{"compound": "rhombohedral VNa3Te4", "space_group": "R3m, rhombohedral", "system": "pressure: 1.5 GPa", "method": "DFT (PBEsol)", "lattice constant a [Å]": 10.76, "c-axis lattice parameter [Å]": 6.588, "density [g/cm³]": 4.754, "nearest-neighbor distance averaged over all atoms [Å]": 2.735, "minimum first-shell distance around V [Å]": 2.504, "longest V bond length in the first coordination shell [Å]": 2.504}
{"compound": "monoclinic PtI2Br", "space_group": "C2/c, monoclinic", "method": "HSE06 hybrid DFT", "lattice constant a [Å]": 7.348, "cell length b [Å]": 12.10, "c-axis lattice parameter [Å]": 13.30, "density [g/cm³]": 6.101, "nearest-neighbor distance averaged over all atoms [Å]": 2.538, "β (conventional cell) [°]": 103.2}
{"compound": "monoclinic Ni3PdZr2HfSb4", "space_group": "Pm, monoclinic", "system": "(001) plane strained biaxially by -0.8%", "method": "r2SCAN meta-GGA", "lattice constant a [Å]": 6.744, "cell length b [Å]": 4.161, "c-axis lattice parameter [Å]": 7.521, "density [g/cm³]": 8.904, "nearest-neighbor distance averaged over all atoms [Å]": 2.591, "minimum first-shell distance around Hf [Å]": 2.733}
{"compound": "trigonal Au2Ca2AsSb", "space_group": "P3m1, trigonal", "system": "(0001) plane strained biaxially by +2%", "method": "r2SCAN meta-GGA", "lattice constant a [Å]": 4.626, "c-axis lattice parameter [Å]": 7.946, "density [g/cm³]": 7.562, "nearest-neighbor distance averaged over all atoms [Å]": 2.863, "minimum first-shell distance around Sb [Å]": 2.690, "longest Sb bond length in the first coordination shell [Å]": 2.690}